Within mBEEF, PbSn$_2$S$_3$ (lead tin sulfide) (space group P$\bar{3}$m1, No. 164) is found to have an E$_{form}$ of -0.39 eV/atom.
Within LAK, KFeO$_3$ (potassium iron oxide) (space group R$\bar{3}$, No. 148) (remark: doubtful: it includes the strain energy of another functional's geometry) is found to have an E$_{form}$ of -1.49 eV/atom.
Sr$_6$CSCl$_6$ (space group P4/mmm, No. 123) was studied in r2SCAN meta-GGA, where its E$_{form}$ equals -2.10 eV/atom.
W$_2$TiS$_5$Te (space group Cm, No. 8) was studied in rev-vdW-DF2, where its E$_{form}$ equals -0.91 eV/atom.
InGaNSb (space group P3m1, No. 156) was studied in r2SCAN meta-GGA, where its E$_{form}$ equals 0.02 eV/atom.
Within HSE06 hybrid DFT, GaAl$_3$BAs$_5$ (space group R3m, No. 160) (remark: doubtful: it includes the strain energy of another functional's geometry) is found to have an E$_{form}$ of -0.35 eV/atom.
Within SOGGA, Sr$_2$MnNbO$_6$ (strontium manganese niobium oxide) (space group Fm$\bar{3}$m, No. 225) (started as Fm-3m) (remark: doubtful) is found to have an E$_{form}$ of -2.72 eV/atom.
CuCr$_5$Se$_8$ (copper chromium selenide) (space group F$\bar{4}$3m, No. 216) was studied in AM05 (remark: doubtful: it includes the strain energy of another functional's geometry), where its E$_{form}$ equals -0.38 eV/atom.
In$_5$Ga$_3$Se$_8$ (indium gallium selenide) (space group Pm, No. 6) was studied in SCAN (remark: doubtful: it includes the strain energy of another functional's geometry), where its E$_{form}$ equals -0.55 eV/atom.
LaMnCuP$_2$ (lanthanum manganese copper phosphide) (space group F222, No. 22) was studied in r2SCAN meta-GGA (remark: doubtful: it includes the strain energy of another functional's geometry), where its E$_{form}$ equals -0.88 eV/atom.
Within MS-PBEl, TiSn$_2$S$_3$Se$_3$ (space group R3, No. 146) (remark: doubtful: it includes the strain energy of another functional's geometry) is found to have an E$_{form}$ of -0.56 eV/atom.
Co$_5$Al intermetallic (space group P$\bar{6}$2m, No. 189) was studied in DFT-LDA, where its E$_{form}$ equals -0.15 eV/atom.